{"formula": "zircon-type HfSiO₄", "case": "(N_O + B_Si) complex, charge +3, spin 1/2, about C1 symmetry, nucleus: Si with 4 O at 1.62 to 1.64 Å, 3.06 Å from the atom with the most spin", "xc": "DD-PBE0 on HSE06 geometries", "remark": "the isotropic part lacks core polarization", "isotropic hyperfine constant a(²⁹Si) [MHz]": 0.07, "anisotropic HF interaction constant b for ²⁹Si (defined by A∥ = a + 2b) [MHz]": -0.47}
{"formula": "4H-SiC", "sg": "P63mc", "case": "Be on Si's site next to F on C's site, 4H polytype, charge 0, spin 1/2, on the hexagonal site of Si and the quasi-cubic site of C, about C1 symmetry, nucleus: Si with 4 C at 1.88 to 1.89 Å, 2.91 Å from the atom with the most spin", "xc": "DFT-HSE06", "remark": "this charge is never the stable one; the isotropic part lacks core polarization", "isotropic hyperfine constant a(²⁹Si) [MHz]": -35.0, "anisotropic HF interaction constant b for ²⁹Si (defined by A∥ = a + 2b) [MHz]": -2.06}
{"formula": "Si", "case": "point defect Ag_Si, charge +1, spin 1, about Cs symmetry, nucleus: Si with 4 Si at 2.35 to 2.36 Å, 5.84 Å from the atom with the most spin, mean of 4 alike", "xc": "r2SCAN on HSE06 geometries", "remark": "the ground state is unsure; the isotropic part lacks core polarization", "isotropic hyperfine constant a(²⁹Si) [MHz]": -4.27, "anisotropic HF interaction constant b for ²⁹Si (defined by A∥ = a + 2b) [MHz]": -1.13}
{"formula": "Si2N2O", "sg": "Cmc21", "case": "vanadium (V, which isn't a vacancy) on Si's site, charge -1, spin 1, about C1 symmetry, nucleus: Si with 1 O at 1.64 Å and 3 N at 1.67 to 1.74 Å, 3.2 Å from the atom with the most spin", "xc": "DD-PBE0 on HSE06 geometries", "remark": "the isotropic part lacks core polarization", "isotropic hyperfine constant a(²⁹Si) [MHz]": -9.87, "anisotropic HF interaction constant b for ²⁹Si (defined by A∥ = a + 2b) [MHz]": -0.79}
{"formula": "β-Si₃N₄", "case": "point defect Os_Si, charge +1, spin 1/2, about Cs symmetry, nucleus: Si with 4 N at 1.73 to 1.75 Å, 3.26 Å from the atom with the most spin, mean of 2 alike", "xc": "DFT-HSE06", "remark": "the isotropic part lacks core polarization", "isotropic hyperfine constant a(²⁹Si) [MHz]": -22.4, "anisotropic HF interaction constant b for ²⁹Si (defined by A∥ = a + 2b) [MHz]": -2.10}
{"formula": "α-quartz SiO2", "sg": "P3221", "case": "Mg on Si's site next to Sn on Si's site, charge -1, spin 1/2, about C1 symmetry, nucleus: Si with 4 O at 1.61 to 1.62 Å, 5.42 Å from the atom with the most spin", "xc": "r2SCAN on HSE06 geometries", "remark": "HSE06, which gave the structure, may spread the hole too far; the isotropic part lacks core polarization", "isotropic hyperfine constant a(²⁹Si) [MHz]": 1.13, "anisotropic HF interaction constant b for ²⁹Si (defined by A∥ = a + 2b) [MHz]": -0.23}
{"formula": "monoclinic HfO₂", "case": "(Si_Hf + La_Hf) complex, charge 0, spin 1/2, about C1 symmetry, nucleus: Si with 5 O at 1.67 to 1.84 Å, part of the defect, 2.99 Å from the atom with the most spin", "xc": "DD-PBE0 on HSE06 geometries", "remark": "a lower, rearranged state exists; the isotropic part lacks core polarization", "isotropic hyperfine constant a(²⁹Si) [MHz]": 16.1, "anisotropic HF interaction constant b for ²⁹Si (defined by A∥ = a + 2b) [MHz]": -0.41}
{"formula": "monoclinic ZrO₂", "case": "(Si_Zr + Si_Zr) complex, charge +1, spin 1/2, about C1 symmetry, nucleus: Si with 6 O at 1.77 to 1.90 Å, part of the defect, 5.01 Å from the atom with the most spin", "xc": "r2SCAN on HSE06 geometries", "remark": "the isotropic part lacks core polarization", "isotropic hyperfine constant a(²⁹Si) [MHz]": -0.09, "anisotropic HF interaction constant b for ²⁹Si (defined by A∥ = a + 2b) [MHz]": -0.23}